When a (001) slab of B1 hafnium nitride (film thickness 13.5 Å) is calculated with r²SCAN, the surface energy is 1.62 J/m².
We ran r²SCAN on a (100) slab of Ag2CuSn (Pmn2_1) (film thickness 9.5 Å) (remark: doubtful: it includes the strain energy of another functional's geometry) and found that its surface energy is 0.74 J/m².
When a (100) slab of Au5Ag (C2/m) (film thickness 21.5 Å) is calculated with MACE-MPA-0 (machine-learned potential), the surface energy is 0.62 J/m².
When a (100) slab of In2AlAs2Sb (Imm2) (film thickness 4.4 Å) is calculated with PBE+D3 (remark: doubtful: it includes the strain energy of another functional's geometry), the surface energy is 0.53 J/m².
When a (110) slab of Heusler MnNi2Sn (Fm-3m) (film thickness 8.4 Å) is calculated with PBEsol, the surface energy is 1.48 J/m².
We ran PBEsol on a (110) slab of ZnSe (zinc selenide) (film thickness 6.0 Å) and found that its surface energy is 0.45 J/m². In experiments on it, the surface energy is 0.6 J/m² ((110) face, fracture energy, fracture experiments).
When a (010) slab of YSc2InAlN5 (Imm2) (film thickness 6.9 Å) is calculated with PET-OMat-S (machine-learned potential), the surface energy is 0.84 J/m².
We ran LDA on the (010) surface of HgP4 (P21/c) (10.4 Å film) (remark: doubtful: it includes the strain energy of another functional's geometry) and found that its surface energy is 0.74 J/m².
We ran WC on a (100) slab of MgZn2O3 (Cmc2_1) (film thickness 14.6 Å) (remark: doubtful: it includes the strain energy of another functional's geometry) and found that its surface energy is 1.29 J/m².
When a (110) slab of SrZn2Ag (P4/mmm) (film thickness 9.7 Å) is calculated with SevenNet-l3i5 (machine-learned potential), the surface energy is 0.25 J/m².
We ran r²SCAN on a (11-20) slab of anti-CdCl2-type cesium oxide (film thickness 10.3 Å) and found that its surface energy is 0.24 J/m².
We ran r²SCAN on a (001) slab of CoCrSi2 (P2_1) (film thickness 9.0 Å) (remark: doubtful: it includes the strain energy of another functional's geometry) and found that its surface energy is 1.91 J/m².
We ran revPBE+D3(BJ) on a (100) slab of MgAg3 (I4/mmm) (film thickness 10.2 Å) (remark: doubtful: it includes the strain energy of another functional's geometry) and found that its surface energy is 1.81 J/m².
When a (0001) slab of InGaO3 (R-3) (film thickness 14.1 Å) is calculated with PBE (remark: doubtful: it includes the strain energy of another functional's geometry), the surface energy is 1.11 J/m².
When a (100) slab of eta2-AlCu (film thickness 15.9 Å) is calculated with PET-OMAD-S (machine-learned potential), the surface energy is 1.67 J/m².
We ran PET-OMat-S (machine-learned potential) on a (001) slab of rock-salt europium monoxide (film thickness 5.1 Å) and found that its surface energy is 0.27 J/m².
When a (111) slab of YTh3 (Pm-3m) (film thickness 8.6 Å) is calculated with r²SCAN, the surface energy is 1.05 J/m².
We ran PET-OMAD-S (machine-learned potential) on a (110) slab of B2 rhodium aluminide (film thickness 8.5 Å) and found that its surface energy is 1.92 J/m².
We ran PBEsol on a (100) slab of ordered In0.6Al0.4As (Imm2) (film thickness 6.3 Å) and found that its surface energy is 0.68 J/m².
When a (11-20) slab of Ge4Si3C (P3m1) (film thickness 7.5 Å) is calculated with r²SCAN, the surface energy is 0.77 J/m².
We ran PBEsol on a (010) slab of YSc2N3 (Immm) (film thickness 6.9 Å) and found that its surface energy is 1.21 J/m².
When a (11-20) slab of CuPt-ordered Ga0.5Al0.5As (film thickness 6.1 Å) is calculated with MACE-MPA-0 (machine-learned potential), the surface energy is 0.62 J/m².
We ran MACE-MPA-0 (machine-learned potential) on the (10-10) surface of ScAuGe (P63mc) (14.9 Å film) and found that its surface energy is 1.26 J/m².
When a (100) slab of PtNiGeSi (Pmn2_1) (film thickness 3.5 Å) is calculated with PBE (remark: doubtful: it includes the strain energy of another functional's geometry), the surface energy is 1.05 J/m².